Calculated properties

Within SevenNet-0+D3(BJ) (machine-learned potential), SnSiO4 [F-43m, #216] is found to have a polycrystalline shear modulus in the Voigt-Reuss-Hill approximation of 23.31 GPa, an E_Hill of 65.06 GPa, a C11 of 120.0 GPa, a C12 of 95.82 GPa, a C44 of 36.14 GPa and an isotropic Poisson ratio (VRH) of 0.396.

A freestanding sheet of WS2 was studied in r²SCAN, where its maximum zone-centre vibrational frequency of the computational cell equals 436.6 cm-1.